stannite-type Cu2HgSnS4, 300 K / DFT-r2SCAN / lattice thermal conductivity: 1.8 W/(m K) / isotopically pure lattice thermal conductivity: 1.9 W/(m K) / lattice thermal conductivity in 100 nm grains: 1.2 W/(m K) / lattice thermal diffusivity: 1.0 mm²/s / isochoric heat capacity: 1.80 MJ/(m³ K) / heat capacity weighted anharmonic linewidth percent of frequency: 2.9
HfTiO4 in P-1 / DFT-r2SCAN / rms displacement along one axis at 0 K (Hf): 0.028 Å / rms displacement along one axis at 0 K (Ti): 0.038 Å / rms displacement along one axis at 0 K (O): 0.054 Å
triclinic Sr3Ru2O9 in P-1 / DFT-r2SCAN / nearest neighbours (Ru–O): 1.77 Å / nearest neighbours (Sr–O): 2.43 Å
tetragonal Cu2CrS4 in I-42m / r2SCAN and r2SCAN+rVV10 (remark: signs depend on the cell's orientation) / ions' part of the Pockels coefficient (r41): 0.65 pm/V / ions' part of the Pockels coefficient (r63): 0.27 pm/V
CdI2-type NiTe2 / DFT-r2SCAN / electron phonon coupling lambda: 0.47 / three lowest branches share of lambda: 56 % / superconducting temperature: 0.51 K / superconducting temperature anisotropic: 0.65 K / superconducting temperature by McMillan's formula: 0.61 K / superconducting temperature by Allen and Dynes formula: 0.62 K
tetragonal SrSnO3 in I4/mcm, Sn 3d core level, reference: white tin, in space group 141 / DFT-r2SCAN / binding energy from the valence band top: 484.23 eV / binding energy shift: -0.67 eV / initial state part of the shift: -2.46 eV / screening part of the shift: 1.79 eV
MoO3 in P63/m / DFT-r2SCAN / highest polar longitudinal frequency: 1053 cm-1
trigonal Ba3Ir2H12 in P-3m1 / DFT-r2SCAN / rms displacement along one axis at 0 K (Ba): 0.042 Å / rms displacement along one axis at 0 K (Ir): 0.036 Å / rms displacement along one axis at 0 K (H): 0.143 Å
Ruddlesden-Popper Sr2FeO4 / r2SCAN+U (remark: has imaginary modes; may be too low, without LO-TO splitting) / highest phonon frequency: 607 cm-1
Li4SeO5 in C2/c, at 300 K / DFT-r2SCAN / cubic forces at classical thermal displacements percent of harmonic: 16 / four phonon percent of heat carrying phonons scattering: 7 / tunnelling percent of conductivity: 6
rhombohedral Sr6YAl(BO3)6 in R-3 / DFT-r2SCAN / rms displacement along one axis at 298 K (Sr): 0.083 Å / rms displacement along one axis at 298 K (Y): 0.072 Å / rms displacement along one axis at 298 K (Al): 0.068 Å / rms displacement along one axis at 298 K (B): 0.075 Å / rms displacement along one axis at 298 K (O): 0.088 Å
orthorhombic GeNF in Cmc2_1 / r2SCAN and r2SCAN+rVV10 / largest Pockels coefficient: 3.31 pm/V / largest n3r: 23.6 pm/V / largest n3r over the permittivity along the field: 2.96 pm/V
A15 V3Pt / DFT-r2SCAN / highest phonon frequency: 313 cm-1 / mean phonon frequency: 196 cm-1 / Debye temperature of the mean phonon frequency: 376 K / widest phonon gap: 20 cm-1 / zero point energy: 36.5 meV/atom / isochoric specific heat at 298 K: 0.265 J/(g K)
tetragonal BaGe2P2 in P4_2mc, 300 K / DFT-r2SCAN / cubic forces at classical thermal displacements percent of harmonic: 18 / four phonon percent of heat carrying phonons scattering: 8 / tunnelling percent of conductivity: 7
SrB5O7F3 in Cmc21 / DFT-r2SCAN / highest phonon frequency: 1510 cm-1 / highest longitudinal phonon frequency at gamma: 1492 cm-1 / mean phonon frequency: 617 cm-1 / Debye temperature of the mean phonon frequency: 1184 K / widest phonon gap: 77 cm-1 / zero point energy: 114.7 meV/atom
Cd4Se3S in Pmn21 / r2SCAN+rVV10 / rms displacement at 298 K (S, a): 0.125 Å / rms displacement at 298 K (S, b): 0.129 Å / rms displacement at 298 K (S, c): 0.132 Å